Simulation summary

r2SCAN gives Ni9Mn2Hf [P4/mmm, No. 123] (-0.75% [100] uniaxial strain) a magnetization M of 0.93 μB per atom.
HSE06 predicts that Fe3MnSe4 [P-42m, No. 111] has a magnetization M of 0.12 μB per atom.
OFR2 predicts that CoPd6Fe [P4/mmm, No. 123] has a magnetization M of 0.91 μB per atom.
vdW-DF-cx predicts that MnIr5V2 [Amm2, No. 38] has a magnetization M of 0.22 μB per atom.
PBEsol gives NpAsTe [P4/nmm, No. 129] (+2% [001] uniaxial strain) a magnetization M of 1.20 μB per atom.
PBEsol+SOC gives Ga2ZnCo9 [P4/mmm, No. 123] a magnetization M of 1.04 μB per atom.
PBEsol predicts that AgCoTi2 [I4/mmm, No. 139] has a magnetization M of 0.13 μB per atom.
LDA gives GaFe5 [P4/mmm, No. 123] (fixed Fe5Si cell) a magnetization M of 1.86 μB per atom.
PBEsol+SOC predicts that CrBrI2 [Cmcm, No. 63] (remark: not the ground state) has a magnetization M of 0.75 μB per atom.
When Fe10V2Y (ThMn12 type, I4/mmm) is measured, the saturation moment per atom is 1.31 μB (4.2 K). PBE gives Fe10V2Y [Immm, No. 71] a magnetization M of 1.28 μB per atom.
r2SCAN predicts that Al4SnFe7 [P-3m1, No. 164] has a magnetization M of 1.37 μB per atom.
vdW-DF2 predicts that Ni4Pt4Fe [I4/mmm, No. 139] (-2.4% [100] uniaxial strain) has a magnetization M of 0.72 μB per atom.